Computed values

1. RbTlI2 (R-3m, rhombohedral), (10-10) face, 7.2 Å thin film: N12-SX E_vac − E_CBM 1.70 eV
2. HfSn4S9Se (Cm, monoclinic), 2D form, 1L: HSE06+D3(BJ) E_vac − E_CBM 5.40 eV
3. MgCd4Se2Te3 (R3m, rhombohedral), (11-20) face, 6.7 Å thin film: r²SCAN E_vac − E_CBM 3.73 eV
4. ordered CdS0.5Se0.5 (Pmmn, orthorhombic), (010) face, 11.0 Å thin film: HISS E_vac − E_CBM 4.55 eV
5. PdNiF6 (R-3, rhombohedral), (10-10) face, 7.1 Å thin film: HSE12 E_vac − E_CBM 7.80 eV
6. MgPbSe2 (R3m, rhombohedral), (11-20) face, 8.0 Å thin film: r2SCAN+rVV10 E_vac − E_CBM 3.02 eV
7. LiBa2CuP2 (P-6m2, hexagonal), (11-20) face, 8.6 Å thin film: HSE06 E_vac − E_CBM 1.81 eV
8. ordered GeSe0.5Te0.5 (R3m, rhombohedral), 2D form, 1L: HSE06 (remark: doubtful) E_vac − E_CBM 3.17 eV